Calculated properties

According to DFT (PBEsol), α-elemental chromium (shear strain of +2.25% between the [001] and [110] directions) has a calculated band gap E$_{g}$ of 0.00 eV. Experiment gives unstrained Cr (bcc, Im-3m) a band gap of 0 eV (a metal, no gap). According to HSE06 hybrid DFT, Mg$_{3}$Nb$_{6}$O$_{11}$ (space group #164) (under biaxial strain of +1.5% in the (10$\bar{1}$0) plane) has a calculated band gap E$_{g}$ of 1.15 eV. At the HSE12s level, LiTaO3 (space group R-3c) (+6.75% shear strain between [0001] and [1-100]) shows a calculated band gap E$_{g}$ of 4.82 eV. In experiments on unstrained LiTaO3 (R3c), the band gap is 4.8 eV. According to RS-DDH, C$_{10}$H$_{10}$F$_{6}$IN$_{2}$P (space group #12) has a calculated band gap E$_{g}$ of 6.52 eV. At the r2SCAN meta-GGA level, cubic perovskite BaFeO$_{3}$ (under uniaxial strain of -1.2% in the [001] direction) shows a calculated band gap E$_{g}$ of 0.00 eV. According to r2SCAN meta-GGA, IrTl2PO8 (space group Cmmm) has a calculated band gap E$_{g}$ of 0.00 eV. According to B3PW91, HgGaCl4 (space group P-1) has a calculated band gap E$_{g}$ of 4.27 eV. According to DFT (PBEsol), CaSc$_{2}$Te$_{4}$ (space group #97) has a calculated band gap E$_{g}$ of 0.58 eV. At the HSE12 level, AsGa$_{4}$NP$_{2}$ (space group #8) (under uniaxial strain of -1.5% in the [001] direction) shows a calculated band gap E$_{g}$ of 0.82 eV. According to DFT (PBEsol), Fe$_{3}$Mn$_{3}$PdPt (space group #99) (in the Mn$_{3}$Fe$_{3}$PtNi lattice) has a calculated band gap E$_{g}$ of 0.00 eV. According to rMS-RPBEl, Al$_{3}$Au$_{2}$ (space group #164) has a calculated band gap E$_{g}$ of 0.00 eV. At the r2SCAN+D3(BJ)-ATM level, C$_{3}$OTi$_{4}$ (space group #166) shows a calculated band gap E$_{g}$ of 0.00 eV. According to r2SCAN meta-GGA, Ba$_{3}$CoCu$_{2}$La$_{6}$ (space group #162) (ordering with P$\bar{3}$1m symmetry, 33% of pairs unlike) has a calculated band gap E$_{g}$ of 0.00 eV. According to HSE06 hybrid DFT, rhombohedral perovskite AlBiO$_{3}$ (+2.4% [11$\bar{2}$0] uniaxial strain, lateral dimensions fixed) has a calculated band gap E$_{g}$ of 4.14 eV. According to evGW0@PBEsol, B$_{2}$Ge$_{2}$H$_{12}$N$_{2}$ (space group #14) (under an applied pressure of 1 GPa) has a calculated band gap E$_{g}$ of 5.88 eV. At the RS-DDH+SOC level, BiCsGeI$_{6}$ (space group #162) shows a calculated band gap E$_{g}$ of 0.50 eV.